{"compound": "4H-SiC", "space_group": "P63mc", "system": "Be replacing Si (Be_Si), 4H structure, net charge -2, C3v-symmetric geometry", "method": "r2SCAN", "average distance between the defect Be atom and 4 neighboring C atoms [Å]": 1.904, "net μ_spin [Bohr magnetons]": 0}